First-principles data

protonolysis reaction Sc(CH3O)Cl2(g) + CH3OH(g) → Sc(CH3O)2Cl(g) + HCl(g) by ωB97X-D3(BJ) -> first reactant's reacting Sc–Cl bond length 2.30 Å, Sc–Cl Mayer bond order in the first reactant (reacting bond) 1.00, Sc Hirshfeld charge (first reactant) 0.74 e, R_H–O (reacting bond in reactant 2) 0.96 Å, Mayer's bond order for the reacting hydrogen-oxygen bond in the second-listed reactant 0.98